AlH2(Me-amd) adsorbed on Al-terminated θ-CuAl2(001), Me-amd: N,N'-dimethylacetamidinate
functional: rev-vdW-DF2
remark: this method missed its lab check on binding energies
Gibbs free energy change on adsorption (harmonic) at 300 °C and 10 Pa: -0.18 eV
Gibbs free energy change on adsorption (harmonic) at 400 °C and 10 Pa: 0.16 eV

O2 surface species on a Ni2Al3(10-11) slab with aluminum termination
functional: RPBE//rev-vdW-DF2
remark: the same calculation in rev-vdW-DF2 missed its lab check on binding energies; some starts fell apart, so it may be short-lived
Gibbs free energy change on adsorption (harmonic) at 200 °C and 10 Pa: -2.09 eV
Gibbs free energy change on adsorption (harmonic) at 300 °C and 10 Pa: -1.84 eV
Gibbs free energy change on adsorption (harmonic) at 400 °C and 10 Pa: -1.60 eV

CH3N(CH3)CH2CHCH2/NiSi(010) (Ni/Si-terminated, axis convention b < a < c)
functional: optB88-vdW//rev-vdW-DF2
remark: the same calculation in rev-vdW-DF2 missed its lab check on binding energies
Gibbs free energy change on adsorption (harmonic) at 200 °C and 10 Pa: -1.24 eV
Gibbs free energy change on adsorption (harmonic) at 300 °C and 10 Pa: -0.92 eV
Gibbs free energy change on adsorption (harmonic) at 400 °C and 10 Pa: -0.59 eV

MeCpH adsorbed on Si-terminated HfSi(210) (axes b < c < a), MeCpH: 1-methylcyclopentadiene
functional: optB88-vdW//rev-vdW-DF2
remark: the same calculation in rev-vdW-DF2 missed its lab check on binding energies
Gibbs free energy change on adsorption (harmonic) at 200 °C and 10 Pa: 0.17 eV
Gibbs free energy change on adsorption (harmonic) at 300 °C and 10 Pa: 0.45 eV
Gibbs free energy change on adsorption (harmonic) at 400 °C and 10 Pa: 0.73 eV

AlHCl2 on Al/Ru-terminated RuAl(110)
functional: rev-vdW-DF2
remark: this method missed its lab check on binding energies; some starts fell apart, so it may be short-lived
Gibbs free energy change on adsorption (harmonic) at 200 °C and 10 Pa: -1.65 eV
Gibbs free energy change on adsorption (harmonic) at 300 °C and 10 Pa: -1.40 eV
Gibbs free energy change on adsorption (harmonic) at 400 °C and 10 Pa: -1.15 eV

Rh(CH2CHCHCH2)Cp adsorbed on Rh(100)
functional: RPBE//rev-vdW-DF2
remark: the same calculation in rev-vdW-DF2 missed its lab check on binding energies; an adsorbate's ring lies on the surface, and has nearly left its metal
Gibbs free energy change on adsorption (harmonic) at 200 °C and 10 Pa: 0.01 eV
Gibbs free energy change on adsorption (harmonic) at 300 °C and 10 Pa: 0.30 eV
Gibbs free energy change on adsorption (harmonic) at 400 °C and 10 Pa: 0.59 eV

Al(C2H5)2(acac)/Al-terminated NiAl(100), acac: acetylacetonate
functional: optB88-vdW//rev-vdW-DF2
remark: the same calculation in rev-vdW-DF2 missed its lab check on binding energies
Gibbs free energy change on adsorption (harmonic) at 200 °C and 10 Pa: -1.78 eV
Gibbs free energy change on adsorption (harmonic) at 300 °C and 10 Pa: -1.45 eV
Gibbs free energy change on adsorption (harmonic) at 400 °C and 10 Pa: -1.12 eV

MoO2I2 adsorbed on Mo/Si-terminated tetragonal MoSi2(110)
functional: RPBE//rev-vdW-DF2
remark: the same calculation in rev-vdW-DF2 missed its lab check on binding energies
Gibbs free energy change on adsorption (harmonic) at 200 °C and 10 Pa: -1.04 eV
Gibbs free energy change on adsorption (harmonic) at 300 °C and 10 Pa: -0.75 eV
Gibbs free energy change on adsorption (harmonic) at 400 °C and 10 Pa: -0.47 eV

SiH2I2 surface species on a Mo5Si3(110) slab with silicon termination
functional: optB88-vdW//rev-vdW-DF2
remark: the same calculation in rev-vdW-DF2 missed its lab check on binding energies; some starts fell apart, so it may be short-lived
Gibbs free energy change on adsorption (harmonic) at 200 °C and 10 Pa: -0.62 eV
Gibbs free energy change on adsorption (harmonic) at 300 °C and 10 Pa: -0.35 eV
Gibbs free energy change on adsorption (harmonic) at 400 °C and 10 Pa: -0.08 eV

TiCl3 on Si/Ti-terminated Ti5Si3(0001)
functional: rev-vdW-DF2
remark: this method missed its lab check on binding energies; the program warned about an electronic state
Gibbs free energy change on adsorption (harmonic) at 200 °C and 10 Pa: -2.94 eV
Gibbs free energy change on adsorption (harmonic) at 300 °C and 10 Pa: -2.66 eV
Gibbs free energy change on adsorption (harmonic) at 400 °C and 10 Pa: -2.39 eV

Al(CH3)2I on the Al-terminated (110) surface of D0₂₃ ZrAl3
functional: optB88-vdW//rev-vdW-DF2
remark: the same calculation in rev-vdW-DF2 missed its lab check on binding energies; some starts fell apart, so it may be short-lived
Gibbs free energy change on adsorption (harmonic) at 200 °C and 10 Pa: -0.02 eV
Gibbs free energy change on adsorption (harmonic) at 300 °C and 10 Pa: 0.27 eV
Gibbs free energy change on adsorption (harmonic) at 400 °C and 10 Pa: 0.55 eV

Al(acac)(CH3)2 adsorbed on Al/Cu-terminated η2-CuAl(001) (axes b < c < a), acac: acetylacetonate
functional: optB88-vdW//rev-vdW-DF2
remark: the same calculation in rev-vdW-DF2 missed its lab check on binding energies
Gibbs free energy change on adsorption (harmonic) at 200 °C and 10 Pa: -0.84 eV
Gibbs free energy change on adsorption (harmonic) at 300 °C and 10 Pa: -0.50 eV
Gibbs free energy change on adsorption (harmonic) at 400 °C and 10 Pa: -0.17 eV

1,3-CHD/Ir(100), chd: 1,3-cyclohexadiene
functional: rev-vdW-DF2
remark: this method missed its lab check on binding energies
Gibbs free energy change on adsorption (harmonic) at 200 °C and 10 Pa: -1.60 eV
Gibbs free energy change on adsorption (harmonic) at 300 °C and 10 Pa: -1.31 eV
Gibbs free energy change on adsorption (harmonic) at 400 °C and 10 Pa: -1.02 eV